When the reaction [C5H7O2]* + Mo(NMe2)4 → NMe2* + [C5H7O2]Mo(NMe2)3* (Mo(NMe2)4 = tetrakis(dimethylamido)molybdenum) at a full inhibitor layer of acetylacetone (enol) (bound by Hacac → C5H7O2* + ½ H2; 3.3 per nm²) on bare Mo(110) (1.54 nm² cell) is calculated with r2SCAN+rVV10 (remark: not checked against measurements; from a constrained structure, not a true saddle), the transition-state energy (relative to the separated reactants) is 3.80 eV and the activation barrier (from the adsorbed state) is 4.53 eV. We ran ωB97M-V//r2SCAN+rVV10 on the reaction [C6H13S]* + HfCp(NMe2)3 → NMe2* + [C6H13S]Hf(C5H5)(NMe2)2 (HfCp(NMe2)3 = (cyclopentadienyl)tris(dimethylamido)hafnium) at a full inhibitor layer of hexanethiol (bound by HexSH + OH* → C6H13S* + H2O; 4.2 per nm²), less one molecule per cell, on amorphous HfO2 film surface with an areal OH density of 6.7/nm² (1.19 nm² cell) (remark: not checked against measurements; from a constrained structure, not a true saddle; one patch of a glass that a learned potential made) and found that its transition-state energy (relative to the separated reactants) is 0.28 eV and its activation barrier (from the adsorbed state) is 1.36 eV. When the reaction [C5H7O2]* + Ru(dmpd)2 → dmpd* + [C5H7O2]Ru(dmpd) (Ru(dmpd)2 = bis(2,4-dimethylpentadienyl)ruthenium) at a full inhibitor layer of acetylacetone (enol) (bound by Hacac + NH2* → C5H7O2* + NH3; 3.4 per nm²) on amorphous Si3N4 with 4.3 NH2 and 4.3 NH per 100 Å² of surface (1.16 nm² cell) is calculated with ωB97M-V//r2SCAN+rVV10 (remark: not checked against measurements; from a constrained structure, not a true saddle; its edge-sharing tetrahedra may be unusually reactive; one patch of a glass that a learned potential made; the slab has a lower form), the transition-state energy (relative to the separated reactants) is 7.14 eV and the activation barrier (from the adsorbed state) is 7.94 eV. When the reaction Si-O + HF → Si-F + H-O of one molecule with one Si-O bond in borosilicate glass with an atomic ratio B:Si = 4:15 (modeled as Si30B8O72) (at one 1.62 Å bond picked for a low transition state, with the attacked Si bonded to 4 O, and the leaving O to 2 Si at an angle of 130° to the bond) is calculated with r2SCAN+rVV10 (remark: barely checked against measurements; the glass is a bond-switching model; probably about 0.2 eV too low, to judge by coupled cluster on molecules; the attacked bond doesn't fully break), the transition-state energy (relative to the free gas and the empty glass) is 0.57 eV and the activation barrier (from the molecule's lowest state beside the bond) is 1.08 eV. When the reaction Ti(NMe2)4 → Ti(NMe2)3* + NMe2* (Ti(NMe2)4 = tetrakis(dimethylamido)titanium) at a full inhibitor layer of butanethiol (bound by BuSH → C4H9S* + ½ H2; 5.7 per nm²), less one molecule per cell, on clean (0001) surface of ruthenium (1.57 nm² cell) is calculated with optB88-vdW//r2SCAN+rVV10 (remark: not checked against measurements; from a constrained structure, not a true saddle), the transition-state energy (relative to the separated reactants) is 4.14 eV, the activation barrier (from the adsorbed state) is 5.01 eV and the shift of the transition-state energy by the inhibitor (inhibited less uninhibited surface, each at its best site) is 6.43 eV. When the reaction MoF6 → MoF5* + F* at a full inhibitor layer of ethanol (bound by EtOH + OH* → C2H5O* + H2O; 5.4 per nm²) on amorphous Al2O3 with 7.2 OH per nm² (1.11 nm² cell) is calculated with rev-vdW-DF2//r2SCAN+rVV10 (remark: not checked against measurements; one patch of a glass that a learned potential made; the slab has a lower form), the transition-state energy (relative to the separated reactants) is 0.58 eV, the activation barrier (from the adsorbed state) is 0.90 eV, the shift of the transition-state energy by the inhibitor (inhibited less uninhibited surface, each at its best site) is 2.01 eV and the reaction energy (from the separated reactants to the adsorbed products) is 0.20 eV. When the reaction Si-O + H2O → Si-OH + H-O of one molecule with one Si-O bond in amorphous SiO2 (at one 1.63 Å bond picked as typical, with the attacked Si bonded to 4 O, and the leaving O to 2 Si at an angle of 142° to the bond) is calculated with PBE0-D3(BJ) on r2SCAN+rVV10 geometries (remark: barely checked against measurements; a learned potential made the glass; probably about 0.2 eV too low, to judge by coupled cluster on molecules), the transition-state energy (relative to the free gas and the empty glass) is 1.33 eV and the activation barrier (from the molecule's lowest state beside the bond) is 1.71 eV. We ran r2SCAN+rVV10 on the reaction HfCp(NMe2)3 → Hf(C5H5)(NMe2)2* + NMe2* (HfCp(NMe2)3 = (cyclopentadienyl)tris(dimethylamido)hafnium) at a full inhibitor layer of pyrrole (bound by pyrrole → C4H4N* + ½ H2; 4.0 per nm²), less one molecule per cell, on clean (111) surface of copper (1.48 nm² cell) (remark: not checked against measurements; a surface atom is drawn up, over an unknown barrier; from a constrained structure, not a true saddle; the inhibitors move aside, over an unknown barrier) and found that its transition-state energy (relative to the separated reactants) is 0.63 eV, its activation barrier (from the adsorbed state) is 1.80 eV and its shift of the transition-state energy by the inhibitor (inhibited less uninhibited surface, each at its best site) is 1.40 eV. We ran r2SCAN+rVV10 on the reaction MoCl5 → MoCl4* + Cl* at a full inhibitor layer of thiophene (bound by thiophene → C4H4S*; 2.7 per nm²), less one molecule per cell, on bare W(110) (1.48 nm² cell) (remark: not checked against measurements) and found that its transition-state energy (relative to the separated reactants) is -4.46 eV, its activation barrier (from the adsorbed state) is 0.05 eV, its shift of the transition-state energy by the inhibitor (inhibited less uninhibited surface, each at its best site) is 2.30 eV and its reaction energy (from the separated reactants to the adsorbed products) is -5.74 eV. We ran r2SCAN+rVV10 on the reaction MoCl5 → MoCl4* + Cl* at a full inhibitor layer of hexafluoroacetylacetone (enol) (bound by Hhfac → C5HO2F6* + ½ H2; 2.8 per nm²) on TiN (100), bare (1.78 nm² cell) (remark: not checked against measurements; an unconfirmed saddle) and found that its transition-state energy (relative to the separated reactants) is -0.02 eV and its shift of the transition-state energy by the inhibitor (inhibited less uninhibited surface, each at its best site) is 5.61 eV. When the reaction O-H* + HfCl4 → O-HfCl3* + HCl at a full inhibitor layer of trimethoxy(propyl)silane (bound by Si(nPr)(OMe)3 + H* → SiC5H13O2* + CH4O; 1.6 per nm²) on amorphous Ta2O5 with 4.7 OH per nm² (1.27 nm² cell) is calculated with ωB97M-V//r2SCAN+rVV10 (remark: not checked against measurements; one patch of a glass that a learned potential made; the slab has a lower form), the transition-state energy (relative to the separated reactants) is -0.77 eV, the activation barrier (from the adsorbed state) is 0.72 eV, the shift of the transition-state energy by the inhibitor (inhibited less uninhibited surface, each at its best site) is 0.60 eV, the reaction energy (from the separated reactants to the adsorbed products) is -1.21 eV and the reaction energy (from the separated reactants to the separated products) is -0.89 eV.